Calculated properties

TaNb6Mo (Cmmm, #65) by r²SCAN → average QTAIM charge of Ta -0.15 e, average QTAIM charge of Nb 0.14 e, average QTAIM charge of Mo -0.71 e
NiGaSb (F-43m, #216) by r²SCAN → L* 84, redness (a*) -7, b* (CIELAB color) 5, C* 8
CsPaPo3 (Pm-3m, #221) by r²SCAN+rVV10 → minimum Pa–Po interatomic distance 3.03 Å, minimum Cs–Po interatomic distance 4.28 Å
Ti6ZnSb2 (P-62m) by r²SCAN → DOS at the Fermi level (SOC included) 0.67 per eV per atom
YGa3 (R-3m, #166) by r²SCAN → Y 4d partial density of states at the Fermi level per eV per Y atom 0.33, Ga 4s partial density of states at the Fermi level per eV per Ga atom 0.062, Ga 4p partial density of states at the Fermi level per eV per Ga atom 0.17
MnPdAu2 (P4/mmm, #123) by r²SCAN → DOS at the Fermi level (SOC included) 0.28 per eV per atom
KEuVO4 (Cmcm, #63) by r²SCAN → μ_Eu 6.59 Bohr magnetons, μ_V 0.16 Bohr magnetons
Sc2TaWC4 (P2/m, #10) by r²SCAN → density of electronic states at εF 0.24 per eV per atom